{"compound": "Y₄PtGa₁₂", "space_group": "No. 229", "system": "r2SCAN structure", "method": "r2SCAN with spin–orbit coupling + Boltzmann transport with a constant mean free path", "remark": "the same calculation in r2SCAN missed its lab check", "ordinary Hall coefficient for ωcτ ≪ 1 at 295 K (RH < 0 for electrons) [×10⁻¹⁰ m³/C]": 2.79}
{"compound": "AgAuZn2", "space_group": "Fm-3m", "system": "r2SCAN structure", "method": "PBEsol + Boltzmann transport with a constant mean free path", "remark": "the same calculation in r2SCAN missed its lab check", "ordinary Hall coefficient for ωcτ ≪ 1 at 295 K (RH < 0 for electrons) [×10⁻¹⁰ m³/C]": 0.507}
{"compound": "YNiP", "space_group": "No. 194", "system": "r2SCAN structure", "method": "PBEsol + Boltzmann transport with a constant relaxation time", "remark": "the same calculation in r2SCAN missed its lab check on Hall coefficients for a constant mean free path", "low-field Hall coefficient R0 for H ∥ a at T = 295 K [×10⁻¹⁰ m³/C]": -0.983, "ordinary weak-field Hall coefficient at 295 K with the field along the c axis (negative for electron-like carriers) [×10⁻¹⁰ m³/C]": 8.38, "direction-averaged ordinary low-field Hall coefficient RH at 295 K (negative for electrons) [×10⁻¹⁰ m³/C]": 2.14}
{"compound": "Mg2Ir5BeB2", "space_group": "P4/mbm", "system": "r2SCAN structure", "method": "PBEsol + Boltzmann transport with a constant mean free path", "remark": "the same calculation in r2SCAN missed its lab check; may not be converged; so anisotropic that a polycrystal's value can lie far from the mean", "low-field Hall coefficient R0 for H ∥ a at T = 295 K [×10⁻¹⁰ m³/C]": 2.17, "ordinary weak-field Hall coefficient at 295 K with the field along the c axis (negative for electron-like carriers) [×10⁻¹⁰ m³/C]": 3.69, "direction-averaged ordinary low-field Hall coefficient RH at 295 K (negative for electrons) [×10⁻¹⁰ m³/C]": 2.68}
{"compound": "Hf₂Au", "space_group": "No. 139", "system": "r2SCAN structure", "method": "r2SCAN with spin–orbit coupling + Boltzmann transport with a constant mean free path", "remark": "the same calculation in r2SCAN missed its lab check", "low-field Hall coefficient R0 for H ∥ a at T = 295 K [×10⁻¹⁰ m³/C]": 7.74, "ordinary weak-field Hall coefficient at 295 K with the field along the c axis (negative for electron-like carriers) [×10⁻¹⁰ m³/C]": 2.71, "direction-averaged ordinary low-field Hall coefficient RH at 295 K (negative for electrons) [×10⁻¹⁰ m³/C]": 6.06}
{"compound": "CaNiIn₂", "space_group": "No. 63", "system": "r2SCAN structure, axes a < c < b", "method": "PBEsol + Boltzmann transport with a constant relaxation time", "remark": "the same calculation in r2SCAN missed its lab check on Hall coefficients for a constant mean free path; a component's sign depends on the scattering that is assumed", "low-field Hall coefficient R0 for H ∥ a at T = 295 K [×10⁻¹⁰ m³/C]": 0.295, "initial slope dρ_H/dB of the ordinary Hall resistivity for B ∥ b at 295 K (negative if electron-like) [×10⁻¹⁰ m³/C]": 2.76, "ordinary weak-field Hall coefficient at 295 K with the field along the c axis (negative for electron-like carriers) [×10⁻¹⁰ m³/C]": -0.116, "direction-averaged ordinary low-field Hall coefficient RH at 295 K (negative for electrons) [×10⁻¹⁰ m³/C]": 0.978}
{"compound": "LaRh₂P₂", "space_group": "No. 129", "system": "r2SCAN structure", "method": "LAK + Boltzmann transport with a constant mean free path", "remark": "the same calculation in r2SCAN missed its lab check; so anisotropic that a polycrystal's value can lie far from the mean", "low-field Hall coefficient R0 for H ∥ a at T = 295 K [×10⁻¹⁰ m³/C]": 5.58, "ordinary weak-field Hall coefficient at 295 K with the field along the c axis (negative for electron-like carriers) [×10⁻¹⁰ m³/C]": 3.31, "direction-averaged ordinary low-field Hall coefficient RH at 295 K (negative for electrons) [×10⁻¹⁰ m³/C]": 4.82}
{"compound": "Pt₅AlP", "space_group": "No. 123", "system": "r2SCAN structure", "method": "LAK + Boltzmann transport with a constant relaxation time", "remark": "the same calculation in r2SCAN missed its lab check on Hall coefficients for a constant mean free path; a component's sign depends on the scattering that is assumed", "low-field Hall coefficient R0 for H ∥ a at T = 295 K [×10⁻¹⁰ m³/C]": 12.1, "ordinary weak-field Hall coefficient at 295 K with the field along the c axis (negative for electron-like carriers) [×10⁻¹⁰ m³/C]": 7.42, "direction-averaged ordinary low-field Hall coefficient RH at 295 K (negative for electrons) [×10⁻¹⁰ m³/C]": 10.6}